single adsorbed gold atom on (111)-oriented platinum strained 1.5% in biaxial tension; DFT-PBEsol; d$_{min}$(adatom–Pt) at the saddle point of the lowest-energy hopping path 2.59 Å; Δz from the clean surface's topmost atom, at the saddle point of the hop with the lowest activation energy 2.04 Å; Bader charge at the saddle point of the lowest-barrier hop 0.00 e; adatom local spin magnetic moment, magnitude, by Hirshfeld analysis at the saddle of the minimum-barrier hop 0.00 μB